{"formula": "NbMoC", "sg": "Fdd2", "xc": "r2SCAN meta-GGA", "real part of the dielectric function at 633 nm": 4.6, "absorptive part ε2 of the complex permittivity for 633 nm light": 24}
{"formula": "FeAu2", "sg": "I4/mmm", "xc": "r2SCAN meta-GGA", "real part of the dielectric function at 633 nm": -11, "absorptive part ε2 of the complex permittivity for 633 nm light": 20}
{"formula": "La2MgPd3P4", "sg": "P-4m2", "xc": "r2SCAN meta-GGA", "real part of the dielectric function at 633 nm": 7.6, "absorptive part ε2 of the complex permittivity for 633 nm light": 13}
{"formula": "PdAsS", "sg": "Pca21", "xc": "r2SCAN meta-GGA", "real part of the dielectric function at 633 nm": 3.4, "absorptive part ε2 of the complex permittivity for 633 nm light": 19}
{"formula": "Sc2Ga3Al", "sg": "Fmmm", "xc": "r2SCAN meta-GGA", "real part of the dielectric function at 633 nm": 2.1, "absorptive part ε2 of the complex permittivity for 633 nm light": 22}
{"formula": "W3Al", "sg": "Cmmm", "xc": "r2SCAN meta-GGA", "real part of the dielectric function at 633 nm": 11, "absorptive part ε2 of the complex permittivity for 633 nm light": 30}
{"formula": "Ca2MgPt3Al4", "sg": "P-4m2", "xc": "r2SCAN meta-GGA", "real part of the dielectric function at 633 nm": -15, "absorptive part ε2 of the complex permittivity for 633 nm light": 12}
{"formula": "Ba2SrAl2Sn2", "sg": "Immm", "xc": "r2SCAN meta-GGA", "real part of the dielectric function at 633 nm": 8.1, "absorptive part ε2 of the complex permittivity for 633 nm light": 16}
{"formula": "Zr4C3As", "sg": "P63/mmc", "xc": "r2SCAN meta-GGA", "real part of the dielectric function at 633 nm": 5.1, "absorptive part ε2 of the complex permittivity for 633 nm light": 12}
{"formula": "Y3Ru2Rh", "sg": "P4/mmm", "xc": "r2SCAN meta-GGA", "real part of the dielectric function at 633 nm": -2.4, "absorptive part ε2 of the complex permittivity for 633 nm light": 12}
{"formula": "Mg6Ir5Cu", "sg": "Cmmm", "xc": "r2SCAN meta-GGA", "real part of the dielectric function at 633 nm": -11, "absorptive part ε2 of the complex permittivity for 633 nm light": 15}
{"formula": "NiGa2", "sg": "Fm-3m", "xc": "r2SCAN meta-GGA", "real part of the dielectric function at 633 nm": -6.0, "absorptive part ε2 of the complex permittivity for 633 nm light": 9.3}
{"formula": "La2Pt4Sn3Ge", "sg": "P-4m2", "xc": "r2SCAN meta-GGA", "real part of the dielectric function at 633 nm": -3.3, "absorptive part ε2 of the complex permittivity for 633 nm light": 14}
{"formula": "CuPtAsS2", "sg": "Cmc21", "xc": "r2SCAN meta-GGA", "real part of the dielectric function at 633 nm": 9.1, "absorptive part ε2 of the complex permittivity for 633 nm light": 15}
{"formula": "La2ScRh4P3", "sg": "P-4m2", "xc": "r2SCAN meta-GGA", "real part of the dielectric function at 633 nm": 10, "absorptive part ε2 of the complex permittivity for 633 nm light": 15}
{"formula": "Mn2CoSi", "sg": "Pmmm", "xc": "r2SCAN meta-GGA", "real part of the dielectric function at 633 nm": 9.6, "absorptive part ε2 of the complex permittivity for 633 nm light": 18}
{"formula": "Sc3IrGa2AlGe2", "sg": "Amm2", "xc": "r2SCAN meta-GGA", "real part of the dielectric function at 633 nm": 15, "absorptive part ε2 of the complex permittivity for 633 nm light": 19}
{"formula": "Cu6ZnIn", "sg": "Pmm2", "xc": "r2SCAN meta-GGA", "real part of the dielectric function at 633 nm": -18, "absorptive part ε2 of the complex permittivity for 633 nm light": 5.3}
{"formula": "Y6AlTe5", "sg": "C2/m", "xc": "r2SCAN+rVV10", "real part of the dielectric function at 633 nm": 3.9, "absorptive part ε2 of the complex permittivity for 633 nm light": 7.7}
{"formula": "SrCaZnSi3", "sg": "Fmmm", "xc": "r2SCAN meta-GGA", "real part of the dielectric function at 633 nm": 4.8, "absorptive part ε2 of the complex permittivity for 633 nm light": 5.2}
{"formula": "YGaSn", "sg": "P3m1", "xc": "r2SCAN meta-GGA", "real part of the dielectric function at 633 nm": 5.4, "absorptive part ε2 of the complex permittivity for 633 nm light": 21}
{"formula": "BaCa2Ag3", "sg": "P4/mmm", "xc": "r2SCAN meta-GGA", "real part of the dielectric function at 633 nm": -0.61, "absorptive part ε2 of the complex permittivity for 633 nm light": 9.9}
{"formula": "L10 PdHg", "xc": "r2SCAN meta-GGA", "real part of the dielectric function at 633 nm": -2.4, "absorptive part ε2 of the complex permittivity for 633 nm light": 13}
{"formula": "D03 PrMg3", "xc": "r2SCAN meta-GGA", "real part of the dielectric function at 633 nm": -0.89, "absorptive part ε2 of the complex permittivity for 633 nm light": 18}